Calculated properties

| Crystal | Case | Functional | Remark | Result |
|---|---|---|---|---|
| clean Pd(111) surface after uptake of 1.3 F atoms/nm² | reaction F(g) → F(surface), 0.79 nm² supercell | RPBE//r²SCAN+rVV10 | r2SCAN+rVV10 missed its lab check; its electronic state is in doubt; r2SCAN+rVV10's magnetism here may be an artefact | mean reaction energy (from zero up to this coverage) -2.74 eV |
| mixed H/Br-terminated Ge(100)-(2×1), made from the one-H-per-dimer-atom surface by replacing 0.8 H per nm² with Br | reaction H(surface) + 1/2 Br2(g) → Br(surface) + 1/2 H2(g), 1.28 nm² supercell | HSE06//r²SCAN+rVV10 | r2SCAN+rVV10 missed its lab check on metals | mean reaction energy (from zero up to this coverage) -1.25 eV |
| Cl-covered GaN(10-10) at a coverage of 6.1 Cl atoms/nm², starting from the clean surface | reaction 1/2 Cl2(g) → Cl(surface), 0.99 nm² supercell | HSE06//r²SCAN+rVV10 | not checked against measurements; a rebuilt layer, which a real surface needn't reach | mean reaction energy (from zero up to this coverage) -1.37 eV; mean reaction energy (from 4.1 per nm² up to this coverage) -1.41 eV |
| I-substituted H/4H-SiC(000-1) (one H atop each outermost C, 9.2 H per nm² replaced) | reaction H(surface) + HI(g) → I(surface) + H2(g), 0.98 nm² supercell | rev-vdW-DF2//r²SCAN+rVV10 | r2SCAN+rVV10 missed its lab check on metals; on the hexagonally stacked one of this polytype's two terraces; this coverage is unstable against its neighbours, or a lower structure was missed | mean reaction energy (from zero up to this coverage) 1.54 eV; mean reaction energy (from 6.1 per nm² up to this coverage) 3.28 eV |
| clean Rh(111) surface after uptake of 16.1 F atoms/nm² | reaction HF(g) → F(surface) + 1/2 H2(g), 0.75 nm² supercell | r²SCAN+rVV10 | this method missed its lab check; a rebuilt layer, which a real surface needn't reach; r2SCAN+rVV10's magnetism here may be an artefact | mean reaction energy (from zero up to this coverage) 0.35 eV |